DFT results

A Mg substitutional on Mo in 2H-molybdenum diselenide was studied in DD-RSH-CAM, where its E_ZPL (hole capture, initial charge -2) equals 1.00 eV, its relaxation energy for hole capture in charge state -2 equals 0.05 eV, its luminescence band maximum for radiative capture of a hole by the defect with charge -2 equals 0.95 eV and its spectral width of the emission at T = 300 K (h⁺ capture, initial q = -2) equals 0.12 eV.
Within r2SCAN with HSE06 band edges + a polaron self-interaction correction, a Cl substitutional on O in ferroelectric orthorhombic zirconium oxide (Wyckoff 4a site, coordinated by 3 Zr and 1 O, mean neighbour distance 2.23 Å) (remark: a charge may not be stable; this method missed its lab check on levels) is found to have an E_ZPL (hole capture, initial charge 0) of 4.75 eV, a relaxation energy for hole capture in charge state 0 of 0.69 eV, a mean phonon energy Eph for capture of a hole by the 0 charge state of 69 meV, a lower limit on the Huang–Rhys factor for hole capture by a center of charge 0 of 10.0, a classical barrier for nonradiative hole capture in charge state 0 of 5.98 eV and a spectral width of the emission at T = 300 K (h⁺ capture, initial q = 0) of 0.55 eV.
The Zn interstitial in zinc-blende Ge0.5Si0.5 was studied in hybrid DFT (HSE06) (remark: a lower state may be missing; this method missed its lab check on levels), where its zero-phonon line energy E_ZPL for capture of an electron by the defect with charge +1 equals 0.55 eV, its reorganisation energy λ for electron capture by a centre of charge +1 equals 0.04 eV, its PL peak position for radiative electron capture by the +1 charge state equals 0.50 eV and its PL band width W(300 K) for electron capture by the +1 state equals 0.11 eV.
A P substitutional on S in CdI2-type hafnium disulphide was studied in r2SCAN+rVV10 with HSE06 band edges (remark: this method missed its lab check on levels), where its zero-phonon line energy E_ZPL for capture of an electron by the defect with charge 0 equals 1.27 eV.
Within r2SCAN with HSE06 band edges, the Zn interstitial in rutile magnesium fluoride (space group P42/mnm) (remark: a lower state may be missing) is found to have an E_ZPL (hole capture, initial charge 0) of 6.35 eV, a relaxation energy for hole capture in charge state 0 of 2.20 eV, a mean phonon energy Eph for capture of a hole by the 0 charge state of 49 meV, a classical barrier for nonradiative hole capture in charge state 0 of 1.95 eV and a spectral width of the emission at T = 300 K (h⁺ capture, initial q = 0) of 0.90 eV.
Within r2SCAN+rVV10 with HSE06 band edges, a H substitutional on S in 3R-molybdenum(IV) sulfide (Wyckoff 3a site, 3-fold coordinated by Mo, mean neighbour distance 2.40 Å) (remark: this method missed its lab check on levels) is found to have an E_ZPL (hole capture, initial charge -1) of 0.81 eV, a relaxation energy for hole capture in charge state -1 of 0.07 eV and a spectral width of the emission at T = 300 K (h⁺ capture, initial q = -1) of 0.14 eV.
A Sb substitutional on Cd in wurtzite cadmium(II) sulfide was studied in DD-RSH-CAM (remark: a charge may not be stable), where its zero-phonon line energy E_ZPL for capture of an electron by the defect with charge +2 equals 1.93 eV, its reorganisation energy λ for electron capture by a centre of charge +2 equals 0.53 eV, its average phonon energy for electron capture in charge state +2 equals 37 meV, its lower bound on the Huang–Rhys factor S for electron capture in charge state +2 equals 14.2, its configuration-coordinate crossing-point barrier for electron capture by the +2 charge state equals 0.94 eV and its PL peak position for radiative electron capture by the +2 charge state equals 1.40 eV.
A substitutional Mn atom in cubic diamond (carbon) was studied in hybrid DFT (HSE06) (remark: this method missed its lab check on levels), where its E_ZPL (hole capture, initial charge -1) equals 3.10 eV, its relaxation energy for hole capture in charge state -1 equals 0.05 eV, its luminescence band maximum for radiative capture of a hole by the defect with charge -1 equals 3.05 eV and its spectral width of the emission at T = 300 K (h⁺ capture, initial q = -1) equals 0.12 eV.
A H substitutional on O in ferroelectric lithium tantalate (space group R3c) was studied in DD-RSH-CAM (remark: this method missed its lab check on levels), where its E_ZPL (hole capture, initial charge 0) equals 5.72 eV, its relaxation energy for hole capture in charge state 0 equals 1.11 eV, its mean phonon energy Eph for capture of a hole by the 0 charge state equals 93 meV, its lower limit on the Huang–Rhys factor for hole capture by a center of charge 0 equals 12.0, its classical barrier for nonradiative hole capture in charge state 0 equals 4.77 eV and its luminescence band maximum for radiative capture of a hole by the defect with charge 0 equals 4.61 eV.
Within hybrid DFT (HSE06), a Fe substitutional on Ga in ordered Ga0.125Al0.875N (space group Cm) (alloy with an ordered atomic arrangement) (remark: this method missed its lab check on levels) is found to have an E_ZPL (hole capture, initial charge -1) of 3.29 eV, a relaxation energy for hole capture in charge state -1 of 0.67 eV, a mean phonon energy Eph for capture of a hole by the -1 charge state of 87 meV, a lower limit on the Huang–Rhys factor for hole capture by a center of charge -1 of 7.7, a classical barrier for nonradiative hole capture in charge state -1 of 2.55 eV and a luminescence band maximum for radiative capture of a hole by the defect with charge -1 of 2.62 eV.
Ge on Ba's site in tetragonal BaTiO3 (space group P4mm) was studied in hybrid DFT (HSE06) (remark: the perfect host is probably unstable at 0 K; a charge may not be stable), where its E_ZPL (hole capture, initial charge +1) equals 1.81 eV, its relaxation energy for hole capture in charge state +1 equals 1.34 eV, its mean phonon energy Eph for capture of a hole by the +1 charge state equals 49 meV, its lower limit on the Huang–Rhys factor for hole capture by a center of charge +1 equals 27.2 and its classical barrier for nonradiative hole capture in charge state +1 equals 0.04 eV.
Within DD-RSH-CAM, a Ba substitutional on Ga in CuAu-ordered Ga0.5Al0.5As (space group P-4m2) (alloy with an ordered atomic arrangement) (remark: a charge may not be stable; this method missed its lab check on levels) is found to have a zero-phonon line energy E_ZPL for capture of an electron by the defect with charge 0 of 1.26 eV, a reorganisation energy λ for electron capture by a centre of charge 0 of 0.26 eV, an average phonon energy for electron capture in charge state 0 of 21 meV, a configuration-coordinate crossing-point barrier for electron capture by the 0 charge state of 0.99 eV, a PL peak position for radiative electron capture by the 0 charge state of 1.01 eV and a PL band width W(300 K) for electron capture by the 0 state of 0.28 eV.
Within DD-RSH-CAM, an In substitutional on Ge in cristobalite-like germanium diselenide (space group I-42d) (remark: a lower state may be missing; a charge may not be stable; this method missed its lab check on levels) is found to have a zero-phonon line energy E_ZPL for capture of an electron by the defect with charge 0 of 2.40 eV, a reorganisation energy λ for electron capture by a centre of charge 0 of 0.31 eV, an average phonon energy for electron capture in charge state 0 of 22 meV, a lower bound on the Huang–Rhys factor S for electron capture in charge state 0 of 13.7, a configuration-coordinate crossing-point barrier for electron capture by the 0 charge state of 3.55 eV and a PL peak position for radiative electron capture by the 0 charge state of 2.09 eV.
Within hybrid DFT (HSE06), a Hf substitutional on Al in cubic aluminum arsenide (remark: this method missed its lab check on levels) is found to have an E_ZPL (hole capture, initial charge 0) of 1.78 eV, a relaxation energy for hole capture in charge state 0 of 0.15 eV, a mean phonon energy Eph for capture of a hole by the 0 charge state of 34 meV, a lower limit on the Huang–Rhys factor for hole capture by a center of charge 0 of 4.3, a classical barrier for nonradiative hole capture in charge state 0 of 4.55 eV and a luminescence band maximum for radiative capture of a hole by the defect with charge 0 of 1.64 eV.
Within DD-RSH-CAM, the C interstitial in wurtzite cadmium selenide (remark: a lower state may be missing; this method missed its lab check on levels) is found to have an E_ZPL (hole capture, initial charge 0) of 1.30 eV, a relaxation energy for hole capture in charge state 0 of 0.54 eV, a mean phonon energy Eph for capture of a hole by the 0 charge state of 49 meV, a classical barrier for nonradiative hole capture in charge state 0 of 0.27 eV, a luminescence band maximum for radiative capture of a hole by the defect with charge 0 of 0.76 eV and a spectral width of the emission at T = 300 K (h⁺ capture, initial q = 0) of 0.45 eV.
Within hybrid DFT (HSE06), a W substitutional on La in hexagonal lanthanum(III) oxide is found to have an E_ZPL (hole capture, initial charge +2) of 3.31 eV, a relaxation energy for hole capture in charge state +2 of 1.18 eV, a mean phonon energy Eph for capture of a hole by the +2 charge state of 67 meV, a lower limit on the Huang–Rhys factor for hole capture by a center of charge +2 of 17.8, a classical barrier for nonradiative hole capture in charge state +2 of 0.96 eV and a luminescence band maximum for radiative capture of a hole by the defect with charge +2 of 2.13 eV.
A B substitutional on Y in Al3YN4 (space group Cm) (alloy with an ordered atomic arrangement) was studied in DD-RSH-CAM (remark: a charge may not be stable), where its zero-phonon line energy E_ZPL for capture of an electron by the defect with charge +1 equals 2.73 eV, its reorganisation energy λ for electron capture by a centre of charge +1 equals 0.84 eV, its average phonon energy for electron capture in charge state +1 equals 70 meV, its lower bound on the Huang–Rhys factor S for electron capture in charge state +1 equals 12.0, its configuration-coordinate crossing-point barrier for electron capture by the +1 charge state equals 1.06 eV and its PL peak position for radiative electron capture by the +1 charge state equals 1.89 eV.
Within DD-RSH-CAM, the Ti interstitial in hexagonal boron nitride (remark: a lower state may be missing; this method missed its lab check on levels) is found to have a zero-phonon line energy E_ZPL for capture of an electron by the defect with charge +2 of 4.19 eV, a reorganisation energy λ for electron capture by a centre of charge +2 of 0.38 eV, an average phonon energy for electron capture in charge state +2 of 127 meV, a lower bound on the Huang–Rhys factor S for electron capture in charge state +2 of 3.0, a configuration-coordinate crossing-point barrier for electron capture by the +2 charge state of 9.49 eV and a PL peak position for radiative electron capture by the +2 charge state of 3.80 eV.
Co on Si's site in 4H-SiC (space group P63mc) (on the 2b site with 4 C neighbours at a mean 1.89 Å) was studied in DD-RSH-CAM (remark: this method missed its lab check on levels), where its E_ZPL (hole capture, initial charge -2) equals 1.83 eV, its relaxation energy for hole capture in charge state -2 equals 0.32 eV, its mean phonon energy Eph for capture of a hole by the -2 charge state equals 93 meV, its lower limit on the Huang–Rhys factor for hole capture by a center of charge -2 equals 3.4, its classical barrier for nonradiative hole capture in charge state -2 equals 1.79 eV and its luminescence band maximum for radiative capture of a hole by the defect with charge -2 equals 1.51 eV.
Within r2SCAN with HSE06 band edges + a polaron self-interaction correction, a Zn substitutional on Hf in zircon-type hafnium orthosilicate (remark: a charge may not be stable) is found to have a zero-phonon line energy E_ZPL for capture of an electron by the defect with charge -1 of 5.66 eV, a reorganisation energy λ for electron capture by a centre of charge -1 of 1.22 eV, an average phonon energy for electron capture in charge state -1 of 72 meV, a lower bound on the Huang–Rhys factor S for electron capture in charge state -1 of 16.8, a configuration-coordinate crossing-point barrier for electron capture by the -1 charge state of 4.05 eV and a PL band width W(300 K) for electron capture by the -1 state of 0.74 eV.
A K substitutional on In in indium gallium zinc oxide (space group R3m) was studied in DD-RSH-CAM, where its zero-phonon line energy E_ZPL for capture of an electron by the defect with charge -1 equals 2.06 eV, its reorganisation energy λ for electron capture by a centre of charge -1 equals 1.21 eV, its average phonon energy for electron capture in charge state -1 equals 43 meV, its lower bound on the Huang–Rhys factor S for electron capture in charge state -1 equals 28.4, its configuration-coordinate crossing-point barrier for electron capture by the -1 charge state equals 0.15 eV and its PL peak position for radiative electron capture by the -1 charge state equals 0.86 eV.
Within r2SCAN with HSE06 band edges + a polaron self-interaction correction, a La substitutional on In in c-indium sesquioxide (at the 24d position, 6 × O at ⟨d⟩ = 2.19 Å) (remark: a charge may not be stable) is found to have a zero-phonon line energy E_ZPL for capture of an electron by the defect with charge +1 of 2.10 eV, a reorganisation energy λ for electron capture by a centre of charge +1 of 0.74 eV, an average phonon energy for electron capture in charge state +1 of 48 meV, a lower bound on the Huang–Rhys factor S for electron capture in charge state +1 of 15.3, a configuration-coordinate crossing-point barrier for electron capture by the +1 charge state of 0.63 eV and a PL band width W(300 K) for electron capture by the +1 state of 0.52 eV.
A Zr substitutional on Y in YAG (yttrium aluminum garnet) (space group Ia-3d) was studied in r2SCAN with HSE06 band edges (remark: this method missed its lab check on levels), where its E_ZPL (hole capture, initial charge 0) equals 4.97 eV, its relaxation energy for hole capture in charge state 0 equals 0.95 eV, its mean phonon energy Eph for capture of a hole by the 0 charge state equals 73 meV, its lower limit on the Huang–Rhys factor for hole capture by a center of charge 0 equals 13.0, its classical barrier for nonradiative hole capture in charge state 0 equals 4.26 eV and its spectral width of the emission at T = 300 K (h⁺ capture, initial q = 0) equals 0.66 eV.
The Mo interstitial in trigonal LN was studied in r2SCAN with HSE06 band edges (remark: a lower state may be missing; an unsure finite-size correction; a charge may not be stable; the guest may have taken a host atom's site), where its E_ZPL (hole capture, initial charge +5) equals 2.69 eV, its relaxation energy for hole capture in charge state +5 equals 1.09 eV, its mean phonon energy Eph for capture of a hole by the +5 charge state equals 73 meV, its lower limit on the Huang–Rhys factor for hole capture by a center of charge +5 equals 14.8, its classical barrier for nonradiative hole capture in charge state +5 equals 0.59 eV and its spectral width of the emission at T = 300 K (h⁺ capture, initial q = +5) equals 0.71 eV.
Within r2SCAN with HSE06 band edges, a Sn substitutional on Al in sapphire (aluminium oxide) (remark: this method missed its lab check on levels) is found to have an E_ZPL (hole capture, initial charge -1) of 5.85 eV, a relaxation energy for hole capture in charge state -1 of 1.40 eV, a mean phonon energy Eph for capture of a hole by the -1 charge state of 77 meV, a lower limit on the Huang–Rhys factor for hole capture by a center of charge -1 of 18.0, a classical barrier for nonradiative hole capture in charge state -1 of 3.56 eV and a spectral width of the emission at T = 300 K (h⁺ capture, initial q = -1) of 0.81 eV.
Within r2SCAN with HSE06 band edges + a polaron self-interaction correction, a Sn substitutional on Ge in alpha-quartz germanium oxide is found to have a zero-phonon line energy E_ZPL for capture of an electron by the defect with charge +1 of 4.51 eV, a reorganisation energy λ for electron capture by a centre of charge +1 of 1.33 eV, an average phonon energy for electron capture in charge state +1 of 52 meV, a lower bound on the Huang–Rhys factor S for electron capture in charge state +1 of 25.4, a configuration-coordinate crossing-point barrier for electron capture by the +1 charge state of 1.89 eV and a PL band width W(300 K) for electron capture by the +1 state of 0.71 eV.
A P substitutional on N in ordered Sc0.125Al0.875N (space group Cm) (ordered-alloy cell, site 2a, Al coordination number 4, mean interatomic distance to these Al atoms 1.94 Å) was studied in hybrid DFT (HSE06), where its zero-phonon line energy E_ZPL for capture of an electron by the defect with charge +1 equals 4.28 eV, its reorganisation energy λ for electron capture by a centre of charge +1 equals 0.89 eV, its average phonon energy for electron capture in charge state +1 equals 61 meV, its lower bound on the Huang–Rhys factor S for electron capture in charge state +1 equals 14.8, its configuration-coordinate crossing-point barrier for electron capture by the +1 charge state equals 3.21 eV and its PL peak position for radiative electron capture by the +1 charge state equals 3.39 eV.
Within hybrid DFT (HSE06), a Zr substitutional on Ga in zinc-blende gallium(III) phosphide (remark: this method missed its lab check on levels) is found to have an E_ZPL (hole capture, initial charge 0) of 1.30 eV, a relaxation energy for hole capture in charge state 0 of 0.12 eV, a luminescence band maximum for radiative capture of a hole by the defect with charge 0 of 1.19 eV and a spectral width of the emission at T = 300 K (h⁺ capture, initial q = 0) of 0.18 eV.
Within r2SCAN with HSE06 band edges, interstitial As in cubic Y2O3 (space group Ia-3) (remark: a lower state may be missing) is found to have an E_ZPL (hole capture, initial charge -1) of 3.10 eV, a relaxation energy for hole capture in charge state -1 of 1.49 eV and a spectral width of the emission at T = 300 K (h⁺ capture, initial q = -1) of 0.70 eV.
Bi on Zn's site in Zn2SnO4 (space group P4122) (on the 4c site with 4 O neighbours at a mean 1.99 Å) was studied in hybrid DFT (HSE06), where its zero-phonon line energy E_ZPL for capture of an electron by the defect with charge +2 equals 2.58 eV, its reorganisation energy λ for electron capture by a centre of charge +2 equals 0.75 eV, its average phonon energy for electron capture in charge state +2 equals 75 meV, its lower bound on the Huang–Rhys factor S for electron capture in charge state +2 equals 10.0, its configuration-coordinate crossing-point barrier for electron capture by the +2 charge state equals 1.11 eV and its PL peak position for radiative electron capture by the +2 charge state equals 1.83 eV.
Within hybrid DFT (HSE06), an Y substitutional on Al in alpha-aluminum trifluoride is found to have a zero-phonon line energy E_ZPL for capture of an electron by the defect with charge +1 of 10.36 eV, a reorganisation energy λ for electron capture by a centre of charge +1 of 2.63 eV, an average phonon energy for electron capture in charge state +1 of 66 meV, a lower bound on the Huang–Rhys factor S for electron capture in charge state +1 of 40.1, a configuration-coordinate crossing-point barrier for electron capture by the +1 charge state of 5.69 eV and a PL peak position for radiative electron capture by the +1 charge state of 7.73 eV.
Within DD-RSH-CAM, an Ag substitutional on Ge in ordered Ge0.25Si0.75 (space group P-4m2) (alloy with an ordered atomic arrangement) (remark: this method missed its lab check on levels) is found to have an E_ZPL (hole capture, initial charge -1) of 0.58 eV, a relaxation energy for hole capture in charge state -1 of 0.12 eV, a mean phonon energy Eph for capture of a hole by the -1 charge state of 30 meV, a lower limit on the Huang–Rhys factor for hole capture by a center of charge -1 of 4.1, a classical barrier for nonradiative hole capture in charge state -1 of 0.41 eV and a luminescence band maximum for radiative capture of a hole by the defect with charge -1 of 0.45 eV.